Within HSE06 on r2SCAN+rVV10 geometries, an α-In₂Se₃ vdW bilayer stacked AcBbA BcCaB with fourfold coordination in the two inner cation planes (under a vertical pressure of 0.5 GPa, sites lettered from the bottom, anions in capitals) (remark: not checked against measurements; a layer's own planes slip at some shifts, so it may keep its form only by symmetry) is found to have a valence band maximum relative to the vacuum above (at 0.30 of the way from Γ to M) of -6.964 eV, a share of the valence band maximum on layer 1 from the bottom of 46 %, a share of the valence band maximum on layer 2 from the bottom of 55 %, a conduction band minimum relative to the vacuum above (at Γ) of -5.681 eV, a share of the conduction band minimum on layer 1 from the bottom of 48 % and a share of the conduction band minimum on layer 2 from the bottom of 52 %. the reaction Mo(EtCp)* + O* → Mo* + cyclo[C(CH2CH3)(O)CHCHCHCH]* on Mo(110) was studied in harmonic transition-state theory on optB88-vdW//rev-vdW-DF2 (remark: the same calculation in rev-vdW-DF2 missed its lab check on barriers; a lower path, on which other bonds change too, may exist), where its log10 of the forward rate constant in s⁻¹ (200 °C, per site at unit coverages) equals -15.2, its log10 of the forward rate constant in s⁻¹ (300 °C, per site at unit coverages) equals -10.2, its log10 of the forward rate constant in s⁻¹ (400 °C, per site at unit coverages) equals -6.7 and its log10 of the backward rate constant in s⁻¹ (300 °C, per site at unit coverages) equals 3.7. SiCl2 adsorbed on Si-terminated NbSi2(10-12) was studied in rev-vdW-DF2 (remark: this method missed its lab check), where its adsorption energy (negative if bound) equals -2.05 eV and its formation energy (against HCl(g), SiH4(g) and H2(g)) equals -2.25 eV. The reaction N-H* + PH2(tBu) → N-PH(tBu)* + H2 (PH2(tBu) = (tert-butyl)phosphine) on amorphous Si₂N₂O substrate exposing 1.7 NH₂, 3.4 OH and 3.4 NH sites per square nanometer (1.18 nm² cell) was studied in HSE06-D3(BJ)//r2SCAN+rVV10 (remark: not checked against measurements; its edge-sharing tetrahedra may be unusually reactive; one patch of a glass that a learned potential made; the slab has a lower form), where its reaction energy (from the separated reactants to the separated products) equals -0.11 eV. Within ωB97M-V//PBE0-D3(BJ), the gas-phase reaction W(OtBu)5 → W(OH)(OtBu)4 + Me2C=CH2 (remark: not checked against measurements) is found to have a reaction enthalpy at 298 K of 52.6 kJ/mol, a Gibbs energy of reaction at 298 K and 1 bar of -6 kJ/mol, a Gibbs energy of reaction at 500 K and 1 bar of -47 kJ/mol and a Gibbs energy of reaction at 700 K and 1 bar of -87 kJ/mol. Within r²SCAN, an O atom (bonded to 1 In, 1 Ga and 1 Zn; 2.84 Å from the defect) at an O vacancy (charge +2; the missing O was bonded to 1 In, 1 Ga and 2 Zn; nearest metals In at 2.3 Å, Zn at 2.4 Å, Zn at 2.5 Å, Ga at 3.1 Å and Zn at 3.2 Å) in amorphous In-Ga-Zn oxide (In:Ga:Zn = 4:1:1) (remark: such values missed their lab check; a learned potential made the glass; includes a lasting rearrangement of the glass) is found to have a quadrupole coupling C_Q of ¹⁷O of 4.11 MHz and a field-gradient asymmetry η of 0.64. The reaction O-H* + HfCp2Cl2 → O-Hf(C5H5)2Cl* + HCl (HfCp2Cl2 = dichlorobis(cyclopentadienyl)hafnium) at a full inhibitor layer of acetic acid (bound by AcOH + OH* → C2H3O2* + H2O; 3.4 per nm²), less one molecule per cell, on amorphous SiO2 with 4.1 OH per nm² (1.45 nm² cell, gas at 10 Pa) was studied in transition-state theory on r2SCAN+rVV10 (remark: not checked against measurements; an unconfirmed saddle; one patch of a glass that a learned potential made; the separated products may be too high; the slab has a lower form; with estimated vibrations), where its log10 of the net rate per site in s⁻¹, ignoring competing reactions (150 °C) equals -3.0, its log10 of the net rate per site in s⁻¹, ignoring competing reactions (250 °C) equals -2.9 and its log10 of the net rate per site in s⁻¹, ignoring competing reactions (350 °C) equals -2.8. Within r²SCAN, one impact of a neutral 25 eV He atom on monolayer of MoS2 (incident along the normal, on a line that passes 1.44 Å from S at the top and 1.89 Å from S at the top, slab at 0 K, at the moment of the greatest force on the projectile) (remark: not checked against measurements; one trajectory, not a mean) is found to have a potential energy (relative to the slab at rest and the projectile far away) of 5.01 eV. Within HSE06, V_O with NH added, near the amorphous HfO₂/amorphous In₂O₃ interface (0.6 Å into the amorphous In2O3 from interface 1) (remark: one site in one model; a lower structure may be missing; not checked against measurements) is found to have a binding energy (positive if bound) relative to a free NH radical (Fermi level at the CBM of amorphous In2O3) of 3.30 eV. Within HSE06 on r2SCAN geometries, a Ga atom (bonded to 4 O; 3.18 Å from the defect) at interstitial H (charge -1; as H on metal; nearest metals Ga at 1.6 Å, Zn at 3.1 Å, Zn at 3.2 Å, Ga at 3.2 Å and Zn at 3.3 Å) in InGaZnO₄ (amorphous, low density, 5.24 g/cm³) (remark: such values missed their lab check; a learned potential made the glass; usually not the lowest form at this charge; the sign means little, as η is near 1) is found to have a quadrupole coupling C_Q of ⁷¹Ga of 20.4 MHz. Within r²SCAN, H interstitial in 2:2:1 (In:Ga:Zn) amorphous In-Ga-Zn oxide (Fermi level at the conduction band minimum, against ½H2) (remark: a learned potential made the glass; not checked against measurements) is found to have a standard deviation over samples of the formation energy at the most stable site (charge +1) of 0.11 eV and a standard deviation over samples of the formation energy at the most stable site (charge -1, counting only the hydride at -1) of 0.24 eV. An In atom (bonded to 5 O at 2.04 to 2.18 Å) in amorphous In-Ga-Zn oxide (In:Ga:Zn = 10:1:1) (defect-free, quenched sample 3) was studied in r²SCAN (remark: such values missed their lab check, which had only other elements; a learned potential made the glass), where its quadrupole coupling C_Q of ¹¹⁵In equals 238 MHz and its field-gradient asymmetry η equals 0.57. Within RPBE//r2SCAN+rVV10, the etch reaction 1/2 Ga2O3(s) + 3 HCl(g) + PMe3(g) → GaCl3(PMe3)(g) + 1.5 H2O(g) of periodic bulk crystal of Ga₂O₃ (C2/m) (remark: only r2SCAN+rVV10 has a lab check's verdict) is found to have an overall reaction energy per atom removed of -2.18 eV. Within transition-state theory on r2SCAN+rVV10, a single Cu adatom on Ta(110) with Zn in a quarter of its top layer (remark: not checked against measurements; the added element's arrangement is assumed) is found to have a rate per path of hopping in the easiest direction (25 °C) of 6700 s⁻¹, a rate per path of hopping in the easiest direction (100 °C) of 370000 s⁻¹, a rate per path of hopping in the easiest direction (250 °C) of 3.5e+07 s⁻¹ and a rate per path of hopping in the easiest direction (400 °C) of 4.3e+08 s⁻¹. Within r²SCAN, V_O near the a-Al₂O₃/a-InGaZnO₄ interface (0.7 Å into the amorphous InGaZnO4 from interface 2, at a site bonded to 1 Al + 1 Ga + 1 In) (remark: one site in one model; shallow levels aren't counted; a lower structure may be missing) is found to have a stable charge across the gap of amorphous InGaZnO4 of 2 e. Within rev-vdW-DF2, an ordered monolayer of the alcohol C4H10O (R-OH → RO* + H*, R = butyl, H* on a surface anion) on clean (1̄11) surface of monoclinic HfO₂ (2.29 molecules per nm², 1 per cell) (remark: not checked against measurements) is found to have a reaction energy per molecule (from the uncoated surface and the gas, negative if favourable) of -1.89 eV and a reaction energy per area (from the uncoated surface and the gas, negative if favourable) of -4.3 eV/nm². Within RPBE, NiAl (nickel monoaluminide) (No. 221) (in compression along [100], other stresses relaxed) is found to have a true compressive stress (at 0.8% compressive strain) of 0.80 GPa, a true compressive stress (at 2% compressive strain) of 2.12 GPa, a true compressive stress (at 4% compressive strain) of 4.79 GPa, a true compressive stress (at 6% compressive strain) of 8.08 GPa, a true compressive stress (at 8% compressive strain) of 12.1 GPa and a true compressive stress (at 10% compressive strain) of 17.0 GPa. Within r2SCAN-D4//ωB97X-D3(BJ), the gas-phase dissociative electron attachment e⁻ + NiCp(OH) → NiCp⁻ + OH (remark: not checked against measurements; a ground state's spin is unsure) is found to have a thermochemical threshold energy at 0 K of 3.44 eV. The reaction Mo(NtBu)2(NMe2)2 → Mo(NtBu)2(NMe2)* + NMe2* (Mo(NtBu)2(NMe2)2 = bis(tert-butylimido)bis(dimethylamido)molybdenum) on clean (111) facet of Cu (1.48 nm² cell, gas at 10 Pa) was studied in transition-state theory on rev-vdW-DF2//r2SCAN+rVV10 (remark: this method missed its lab check on sticking probabilities), where its Arrhenius activation energy of the reaction from the adsorbed state (250 °C) equals 0.77 eV, its log10 of the rate constant of the reaction from the adsorbed state in s⁻¹ (250 °C) equals 6.4, its log10 of the reverse rate constant in s⁻¹ (250 °C) equals 1.2 and its log10 of the forward rate per site in s⁻¹, ignoring the reverse reaction (250 °C) equals -0.8. one Au atom on free-standing graphene with a four-atom hole (one C and its three neighbours) was studied in rev-vdW-DF2 on r2SCAN+rVV10 geometries (remark: the same calculation in r2SCAN+rVV10 missed its lab check), where its binding energy (at its deepest site, against the free atom, positive if bound) equals 1.26 eV and its energy relative to an adatom on the pristine sheet (at its deepest site) equals -0.88 eV. Cp(ads) + O(ads) → cyclo[CCHCHCHCH](ads) + OH(ads) on the Co(0001) surface was studied in rev-vdW-DF2 (remark: not checked against measurements), where its reaction energy (each species adsorbed separately) equals 0.93 eV. Silver on a ruthenium site at an I2-type (0001) stacking fault in Ru (ruthenium) (No. 194) was studied in RPBE on r2SCAN geometries (remark: not checked against measurements; the reference site may not be converged), where its segregation energy (on the site nearest the fault plane, negative if bound) equals -0.608 eV. An unsupported (111) film with a thickness of 1.78 nm, made of Ir (iridium) (No. 225) (8 atomic layers, with 7.8 F atoms/nm² adsorbed in an ordered layer on the top face, 300 K, current along [1-21]) was studied in PBEsol on rescaled r2SCAN geometries (remark: not checked against measurements), where its ballistic conductance per width (Fermi level shifted by -0.2 eV) equals 35.9 G₀/nm, its ballistic conductance per width (Fermi level shifted by -0.1 eV) equals 35.0 G₀/nm, its ballistic conductance per width (Fermi level shifted by +0.1 eV) equals 34.0 G₀/nm and its ballistic conductance per width (Fermi level shifted by +0.2 eV) equals 34.5 G₀/nm. Within r2SCAN+rVV10, the etch step (*Si)GeF3 + HF(g) → *SiH + GeF4(g) (HF breaking the last Ge-Si back bond) on H-terminated Si(111) (one H per surface Si atom) (1.15 nm² cell) is found to have a length of the new Si-H bond in the product of 1.50 Å.